Calculations on a Σ5(210) grain boundary in Cu with S in hole 1, in a 2-fold cell with PET-MAD (a learned potential, grain ang: 16, relaxed ang: 12) yield an average segregation energy per defect of -0.805 eV, a grain boundary excess energy of 0.53 J/m² and a grain boundary expansion of 0.791 Å.
Calculations on the Ru(101̄2) GB with C_i at site 1 with r²SCAN yield an average segregation energy per defect of -0.274 eV, a grain boundary excess energy of 0.747 J/m², a grain boundary expansion of 0.449 Å and a specific grain boundary resistance of 0.7226 fΩ m².
Calculations on a (101̄5) boundary between ruthenium grains with interstitial sulfur impurities in cavities 1 and 2 with PET-MAD (a learned potential) yield an average segregation energy per defect of -1.13 eV, a grain boundary excess energy of 0.58 J/m² and a grain boundary expansion of 0.787 Å.
Calculations on the Cu Σ5(210) GB with two C interstitials (sites 1 and 2) with PET-MAD (a learned potential, grain ang: 18, relaxed ang: 13) yield an average segregation energy per defect of -1.12 eV, a grain boundary excess energy of -1.53 J/m² and a grain boundary expansion of 1.18 Å.
Calculations on the Mo Σ11(332) grain boundary with O at interstitial sites 2 and 3 with PET-MAD (a learned potential) yield an average segregation energy per defect of -2.44 eV and a grain boundary expansion of 0.535 Å.
Calculations on the Cu Σ27(115) GB containing a monovacancy at the expanded site with r²SCAN yield an average segregation energy per defect of -0.177 eV, a grain boundary excess energy of 1.77 J/m², a grain boundary expansion of 1.01 Å and a specific grain boundary resistance of 0.4141 fΩ m².
With r2SCAN (VASP, on a learned potential's structure, coarse mesh), we obtain for a Σ19(116) grain boundary in W with Cl in hole 1 and Cl in hole 2 and its tight atom taken out an average segregation energy per defect of -3.43 eV and a grain boundary excess energy of -0.68 J/m².
With PET-MAD (a learned potential), we obtain for the Ru(101̄1) GB with O_Ru at the compressed site an average segregation energy per defect of -1.16 eV, a grain boundary excess energy of -1.01 J/m² and a grain boundary expansion of 0.687 Å.
Calculations on the Ru (101̄4) GB (configuration 2, 5× supercell) with a vacancy at its compressed site with PET-MAD (a learned potential) yield an average segregation energy per defect of -1.31 eV, a grain boundary excess energy of 1.69 J/m² and a grain boundary expansion of 0.240 Å.
With PET-MAD (a learned potential), we obtain for the C-doped Σ13(510) Mo grain boundary (interstitial positions 2 and 3 + tight substitutional position) an average segregation energy per defect of -1.55 eV, a grain boundary excess energy of -1.25 J/m² and a grain boundary expansion of 0.699 Å.
With r2SCAN (VASP, on a learned potential's structure, mesh ang: 32), we obtain for a Σ11(113) grain boundary in rhodium, modeled in a 2-fold cell with phosphorus replacing the host atom at the small-volume site an average segregation energy per defect of -0.221 eV and a grain boundary excess energy of 0.352 J/m².
Calculations on a Σ27(552) grain boundary in Mo with S in hole 1 with r²SCAN yield an average segregation energy per defect of -2.67 eV, a grain boundary excess energy of 1.09 J/m², a grain boundary expansion of 0.569 Å and a specific grain boundary resistance of 0.8618 fΩ m².
With PET-MAD (a learned potential), we obtain for a Σ11(332) grain boundary in copper with oxygen occupying interstitial position 1 an average segregation energy per defect of -0.925 eV, a grain boundary excess energy of 0.274 J/m² and a grain boundary expansion of 0.321 Å.
Calculations on a Σ17(410) grain boundary in Mo with O in hole 3 and C for its roomy atom and O for its tight atom with PET-MAD (a learned potential) yield an average segregation energy per defect of -1.44 eV and a grain boundary expansion of 1.06 Å.
Calculations on a Σ3(112) boundary in molybdenum with one atom removed from the tightest site per 2-fold cell with PET-MAD (a learned potential) yield an average segregation energy per defect of -0.173 eV, a grain boundary excess energy of 2.21 J/m² and a grain boundary expansion of 0.447 Å.